Computed values

* Au-Ag compound Au5Ag (P-62m, No. 189), (10-10) slab, t_film = 4.3 Å: r2SCAN (remark: doubtful) electron work function 5.28 eV
* Ti6Ta2Mo (P-3), neutral Ti-on-Ta antisite, 27-atom cell: PBEsol DOS near EF (about ±0.4 eV) 1.177 states/eV per atom
* Cu2Ti3CrS8 (R-3m), N substituting for S (next to 1 Cu and 3 Ti), 1 in 16: LDA (remark: not the ground state; doubtful: it includes the strain energy of another functional's geometry) ΔE_sub 0.03 eV
* SrSeO4 (strontium selenate) (I4_1/a, No. 88), (0 0 1) slab, t_film = 6.1 Å: LDA (remark: doubtful: it includes the strain energy of another functional's geometry) surface energy γ 0.67 J m-2